Simulation summary

At the r2SCAN+U level, CrMoO6V (space group P42nm) shows a bulk-to-shear modulus ratio of 2.01, a compressional wave velocity of 8.83 km/s, a transverse sound velocity of 4.83 km/s, a mean sound velocity vm of 5.38 km/s, a characteristic Debye temperature Θ of 736 K and a glass limit of κ_lat of 2.2 W/(m·K).
At the r2SCAN+rVV10 level, Br2FTl (space group C2/m) shows an electron effective mass along b of 0.46 m₀, a me* (6° from [001]) of 0.53 m₀ and an electron effective mass at 6° from the normal to the bc plane of 0.67 m₀.